Simulation summary

one-shot HSE06 on r2SCAN+rVV10 orbitals and geometries predicts that a free-standing (110) film of 6 cation layers cut from rutile (P42/mnm) TiO2 (2×1 cell, bare, doped with 1 Y for Ti and 1 interstitial H per 38 Å² cell, dopants in the second cation layer) (remark: the same calculation in r2SCAN+rVV10 missed its lab check) has a segregation energy from the film's middle (negative if favorable) of -0.192 eV per Y.

PBEsol on r2SCAN+rVV10 geometries predicts that an unsupported 6-cation-layer ZrO2 (101) slab cleaved from the tetragonal P42/nmc phase (hkl with respect to a = 3.6 Å, b = 3.6 Å, c = 5.2 Å, bare surfaces, 1 Y on Zr sites and 1 interstitial H per 45 Å² supercell, dopants in cation layer 2 from the surface) (remark: the same calculation in r2SCAN+rVV10 missed its lab check; the doped film is only metastable with the dopants in the middle) has a segregation energy from the film's middle (negative if favorable) of -0.366 eV per Y.

LDA on r2SCAN+rVV10 geometries gives an antipolar Pbca HfO2 (001) slab in vacuum (6 cation layers) (indices referred to a 10.0 × 5.2 × 5.0 Å cell, clean surfaces, 2 Y substituting for Hf and 1 O vacancy per 52 Å² surface cell, dopants in the second cation layer from the surface) (remark: the same calculation in r2SCAN+rVV10 missed its lab check; includes a lasting rearrangement of the host; includes a move of the O vacancy to the surface; includes a rearrangement of a face with the dopants in the middle) a segregation energy from the film's middle (negative if favorable) of -0.288 eV per Y.